We ran HSE06 on r2SCAN geometries on an additional potassium atom in the amorphous Al₂SiO₅ matrix (in charge state +1, EF = (E_VBM + E_CBM)/2, averaged over the most favourable site per cell) (remark: not checked against measurements; a learned potential made the glass) and found that its formation energy with μ_K set to the energy of an isolated K atom is -3.22 eV.

We ran RPBE//rev-vdW-DF2 on the reaction CH3OH* + Cl* → CH3O* + HCl* on Ni(111) (remark: not checked against measurements) and found that its surface reaction energy ΔE, each adsorbate in its own cell is 1.11 eV.

When the band of the Ge-H stretch of GeH bonded to three Ge (mixed with the Si-H stretch of SiH bonded to Ge; one mode per cell) at the reacting site after the step SiH3* → SiH* + H2(g) (at two bonded surface atoms (Ge-SiH3 and Ge-H)) on otherwise H-saturated Ge(110) surface (1.4 nm² surface cell) is calculated with rev-vdW-DF2 (remark: the product may have lower forms), the bond length averaged over the stretching bonds is 1.552 angstrom.

We ran r2SCAN-D4//ωB97X-D3(BJ) on the gas-phase dissociation RuH(PF3)4 → Ru(PF3)4 + H (remark: not checked against measurements) and found that its BDE at 0 K is 2.78 eV.

We ran r2SCAN meta-GGA on Au (Fm-3m) (in tension along [110], other stresses relaxed) (remark: so low a stress is rough, and there may be a later peak) and found that its true stress at 7.5% elongation is 0.83 GPa.

When an isolated system of two neutral ruthenium atoms (lowest electronic state found, unrestricted calculation) is calculated with scalar-relativistic Hartree-Fock (remark: unlike r2SCAN's), the excess of α over β electrons at an interatomic distance of 0.45 Å is 4, the excess of α over β electrons at an interatomic distance of 0.5 Å is 6, the excess of α over β electrons at an interatomic distance of 0.8 Å is 6, the excess of α over β electrons at an interatomic distance of 0.9 Å is 6, the excess of α over β electrons at an interatomic distance of 1 Å is 6 and the excess of α over β electrons at an interatomic distance of 1.8 Å is 4.

We ran B2GP-PLYP-D3(BJ)//ωB97X-D3(BJ) on the Br⁻ + Fe(CO)₄⁺ ion-pair channel of gas-phase FeBr(CO)₄ under electron impact (remark: not checked against measurements; a ground state's spin is unsure) and found that its thermodynamic energy threshold E_thr at 0 K is 7.07 eV.

When AlBr₃(CO)(g) dissociating to AlBr₃(g) and CO(g) is calculated with r2SCAN-D4//ωB97X-D3(BJ) (remark: not checked against measurements), the BDE at 0 K is 0.56 eV.

When HfCl4 adsorbed on a full inhibitor layer of butyltrihydroxysilane (bound by Si(nBu)(OH)3 + H* → SiC4H11O2* + H2O; 2.8 per nm²) on amorphous SiO₂ film surface with an areal OH density of 4.1/nm² (surface cell area 1.45 nm², p = 10 Pa) is calculated with transition-state theory on optB88-vdW//r2SCAN+rVV10 (remark: not checked against measurements; one patch of a glass that a learned potential made; the slab has a lower form; with estimated vibrations), the log10 of the fractional coverage of physisorbed or chemisorbed intact molecules in equilibrium with the gas at 250 °C, not counting reactions is 0.0.

When rock salt-type AlN:Sc (50% of cations) (fully relaxed, single Al₂₄Sc₂₄N₄₈ SQS) is calculated with DFT (PBEsol) (remark: the same calculation in r2SCAN+rVV10 missed its lab check), the total energy relative to the wurtzite structure is -50.0 meV per formula unit.

When a C atom (bonded to 3 H and N; one of 2 alike) of intact adsorbed SiMe3(NMe2) on bare (1̄11) surface of monoclinic ZrO₂ (adsorbed at a surface density of 0.75 × 10¹⁴ per cm²) is calculated with r2SCAN ΔSCF on r2SCAN+rVV10 geometries (remark: its lab check passed, but had no case like this), the carbon 1s ionisation energy referred to the adsorbate-free surface's vacuum level after calibration against a single measured line is 290.68 eV.

When SiHI₃(ads) → SiI₃(ads) + H(ads) on Si-terminated TaSi₂(101̄2) is calculated with optB88-vdW//rev-vdW-DF2 (remark: not checked against measurements), the surface reaction energy ΔE, each adsorbate in its own cell is -1.07 eV.

When Cl at a vacancy trap on the Al sublattice of Au-Al compound AuAl₂ (Fm3̄m) (Cl with 4 Au and 6 Al neighbors, including Al vacancy formation, chemical potentials from gaseous Cl₂ for Cl and the pure element for Al) is calculated with r2SCAN+rVV10 on rescaled r2SCAN geometries (remark: not checked against measurements), the energy of solution ΔE_sol (ZPE not included) is 1.77 eV and the E_sol incl. r2SCAN ZPE is 1.78 eV.

We ran r2SCAN meta-GGA on a Zn atom (neighbours O at 1.98, 2.00, 2.01 and 2.06 Å; H at 1.84 Å; nearest metal In at 2.91 Å; 1.84 Å from the defect) at interstitial H (charge 0; as H on metal; nearest metals Zn at 1.8 Å, In at 2.3 Å, In at 2.8 Å, Zn at 3.0 Å and Ga at 3.1 Å) in amorphous In-Ga-Zn-O (In:Ga:Zn = 3:1:2) (remark: a learned potential made the glass; the structure isn't a minimum in HSE06; the isotropic part lacks core polarization; this form is never the stable one in HSE06) and found that its contact hyperfine coupling to the Zn-67 nucleus is -46.1 MHz, its zinc-67 principal hyperfine parameter A of smallest magnitude is -34.5 MHz, its ⁶⁷Zn hyperfine principal value (intermediate in magnitude) is -48.3 MHz and its largest-magnitude principal value of the ⁶⁷Zn hyperfine tensor is -55.6 MHz.

When Mg and Ti co-doped wurtzite Al₀.₆₇Sc₀.₃₃N (8.33% and 8.33% of cation sites, respectively) (unstressed single-domain crystal, disorder represented by a single Al₂₄Sc₁₆Ti₄Mg₄N₄₈ quasirandom cell) is calculated with r2SCAN meta-GGA (remark: not checked against measurements), the C11 is 288 GPa, the C12 is 149 GPa, the C13 is 132 GPa, the C33 is 154 GPa and the C44 is 102 GPa.

When the etch step *NH + HBr(g) → Br (on 1 Zr) + *NH-H (HBr splitting its H-Br bond; once the site has reacted with 1 HBr) on bare ZrN(100) (1.36 nm² cell) is calculated with r2SCAN+rVV10, the nitrogen-hydrogen distance in the transition-state geometry, for the bond that forms is 1.74 angstrom, the r(Br-H) at the TS, bond broken is 1.55 angstrom and the minimum possible magnitude of the TS imaginary frequency is 163 cm^-1.

When an ordered alloy with B on 1 of 2 Al sites in AlN (P63mc) (wurtzite structure, neutral AlBN2 cell of symmetry P3m1, B fills whole (0001) planes, in tension along [0001], other stresses relaxed) is calculated with r2SCAN meta-GGA, the transverse strain perpendicular to the loading direction and to [21̄1̄0] at 15% tensile strain is -1.4 %, the transverse strain perpendicular to the loading direction and to [21̄1̄0] at 16.2% tensile strain is -1.5 % and the transverse strain perpendicular to the loading direction and to [21̄1̄0] at 17.5% tensile strain is -1.5 %.

When the acid dissociation [SiO(OH)₃]⁻ ⇌ [SiO₂(OH)₂]²⁻ + H⁺ in aqueous solution is calculated with DLPNO-CCSD(T)/CBS//B3LYP-D4 plus ωB97M-V/SMD solvation with no outer waters and a literature proton hydration energy (remark: the same calculation in ωB97M-V/SMD missed its lab check; the method's mean absolute error on like measurements is 4.4 log units), the acidity constant pK_a at 25 °C is 24.5.

When the gas-phase reaction Si(OMe)3(OiPr) → Si(OMe)2(OiPr) + OMe is calculated with a collision-limit estimate on ωB97M-V//PBE0-D3(BJ) (remark: not checked against measurements), the upper bound on log10(k∞/s⁻¹) at 200 °C is -37.9, the upper bound on log10(k∞/s⁻¹) at 300 °C is -27.8 and the upper bound on log10(k∞/s⁻¹) at 400 °C is -20.8.

We ran HSE06 on r2SCAN geometries on an O atom (of a hydroxyl; neighbours Ga at 2.01 Å (which has 5 O), Zn at 2.01 Å (4 O), Zn at 2.10 Å (5 O); H at 0.971 Å; 0.97 Å from the defect) at interstitial H (charge +1; as a hydroxyl; nearest metals Ga at 2.4 Å, Zn at 2.4 Å, Zn at 2.5 Å, Zn at 2.8 Å and Ga at 2.9 Å) in InGaZnO₄ in the amorphous phase (remark: such values missed their lab check; a learned potential made the glass) and found that its ¹⁷O quadrupole coupling C_Q (eQV_zz/h) is -6.17 MHz and its EFG asymmetry parameter η is 0.63.

When the surface reaction cyclo[C(CCH₃)CCHCHCH](ads) → cyclo[C(CCH₃)CCCHCH](ads) + H(ads) on NiSi(111) with mixed Ni/Si termination is calculated with r2SCAN+rVV10//rev-vdW-DF2 (remark: not checked against measurements), the surface reaction energy ΔE, each adsorbate in its own cell is -0.72 eV.

We ran r2SCAN+rVV10//PBE0-D3(BJ) on the gas-phase reaction Ru(acac)3 → Ru(CH3C(O)CHCO)(acac)2 + CH3 (acac: acetylacetonate) (remark: not checked against measurements) and found that its reaction enthalpy at 298 K is 233.5 kJ/mol.

When ZnO (wurtzite), Sr content 16.7% of cation sites (fully relaxed, one Zn₄₀Sr₈O₄₈ SQS, uniform switching through the layered hexagonal (P6_3/mmc) structure) is calculated with HSE06 on r2SCAN+rVV10 geometries (remark: not checked against measurements), the ΔEsw (switching barrier) is 147.9 meV per formula unit.

When the reaction Mo(MeCp)(CO)2(NO) → Mo(MeCp)(CO)(NO)* + CO (Mo(MeCp)(CO)2(NO) = dicarbonyl(methylcyclopentadienyl)(nitrosyl)molybdenum) on TiN(111), with a full layer of O in the places of the next N, and H on one O in three (0.93 nm² cell, gas at 10 Pa) is calculated with transition-state theory on optB88-vdW//r2SCAN+rVV10 (remark: r2SCAN+rVV10 missed its lab check on sticking probabilities; with estimated vibrations), the log10 of the net rate per site in s⁻¹ at 150 °C, ignoring competing reactions is -10.9, the log10 of the net rate per site in s⁻¹ at 250 °C, ignoring competing reactions is -9.2, the log10 of the net rate per site in s⁻¹ at 350 °C, ignoring competing reactions is -8.0 and the log10 of the net rate per site in s⁻¹ at 450 °C, ignoring competing reactions is -7.1.